Calculated properties

* AlGe4La2Ni3 [C222], germanium-site arsenic (AsGe) (site 1 of 3), on 1 of 12 sublattice sites: LDA density of states within about 0.4 eV of the Fermi energy 0.430 states/eV per atom
* NbRb3SSeTe2 [Cm]: r2SCAN+rVV10 atomic volume 38.2 Å³/atom
* Mg7YZn5 [Cm], neutral antisite zinc on the magnesium sublattice (ZnMg) (next to 7 Mg, 1 Y and 6 Zn), 26 atoms per supercell, pure elements as reference: PBEsol ΔE_f 0.15 eV
* Ir2Ta [I4_1/amd], (101) surface plane, 7.7-Å-thick slab: PET-OMat-S (machine-learned potential) E_surf 2.91 J/m²
* As18BiIn17 [R3m]: PBEsol calculated electronic gap between occupied and empty levels 0.000 eV
* MgMn2O8, Re substituting for Mn in a sheet, 1 in 6: PBEsol energy of substitution -2.24 eV
* Nb6WC2N5 [P1]: r2SCAN+D3(BJ) density of states within about 0.4 eV of the Fermi energy 0.298 states/eV per atom
* CdPb2S3 [Imm2], (100) surface plane, 4.2-Å-thick slab: r2SCAN+rVV10 E_vac − E_VBM 5.32 eV
* Pt3Sn [P6_3/mmc], (0001) surface plane, 4.6-Å-thick slab: HSE06 (remark: doubtful: it includes the strain energy of another functional's geometry) E_surf 1.29 J/m²
* Zr3PdZn8 [Cm], neutral Zn vacancy (site 1 of 4), 36-atom cell, from the pure elements: PET-OMAD-S (machine-learned potential) ΔE_f 0.93 eV
* Al4GaN5 [I4/m], (110) surface plane, 13.7-Å-thick slab: HSE06 CBM depth below vacuum 2.17 eV
* Pd2Sc3 [P4/mmm]: vdW-DF3-opt2 (remark: doubtful: it includes the strain energy of another functional's geometry) enthalpy of formation -0.71 eV/atom
* LiSrBi [P4/nmm], (100) surface, 4.8 Å film: HSE06 calculated E_g^dir 0.818 eV
* ScPdNiSi3 [C2/m], In substituting for Pd, 1 in 8: r2SCAN+SOC (remark: doubtful: it includes the strain energy of another functional's geometry) energy of substitution 1.63 eV
* MoS4Ta [P1]: r²SCAN density of states within about 0.4 eV of the Fermi energy 0.432 states/eV per atom
* AuC2SiTa4 [P-6m2], neutral vacancy on the carbon sublattice (VC), periodic cell with 32 atoms: r²SCAN average displacement of first-nearest-neighbor atoms away from the defect site -0.022 Å, maximum host-atom displacement 0.076 Å